Computed values

La5Ni2Al3 [Cmcm] / DFT-r2SCAN / formation energy -0.42 eV per atom
tetragonal Li2In4AlAs3Se4 [I-4m2] / TASK / theoretical excess of the least direct gap over the band gap in TASK 0.00 eV
Os4AlSi3 [P4/mmm], (104) surface / DFT-r2SCAN / work function 5.12 eV
hexagonal Sc2BeSi3(11-21) surface [P6/mmm] / r2SCAN+rVV10 / surface energy 1.43 J/m²
monoclinic GeSi2As3 [C2/m] / r2SCAN+rVV10 / bulk modulus 33 GPa
tetragonal CsCuO [I4/mmm], temperature: 300 / Boltzmann equation in the hybrid HSE06 / mean lattice thermal conductivity at 300 K by the Boltzmann equation in HSE06 0.82 W/(m K) / lattice thermal conductivity in its worst direction at 300 K by the Boltzmann equation in HSE06 0.80 W/(m K) / ratio of the best direction's lattice thermal conductivity to the worst's at 300 K by the Boltzmann equation in HSE06 1.08 / mean width of the phonons, as a share of their frequency, at 300 K by the Boltzmann equation in HSE06 4.57 % / share of the lattice thermal conductivity that is tunnelling between modes at 300 K by the Boltzmann equation in HSE06 17.90 %
orthorhombic CaSiN2 [Pna21] / DFT-r2SCAN / hydrostatic piezoelectric coefficient 2.1 pC/N / least principal strain coefficient in a field along the polar axis -7.1 pC/N / largest piezoelectric shear coefficient 14.9 pC/N / largest coupling of a shear thickness vibration 8.2 % / sensing figure of a clamped film 11.4 GV/m
tetragonal Fe8Co3Pt(1 0 7) surface [I4/mmm] / DFT-r2SCAN / surface energy 2.65 J/m²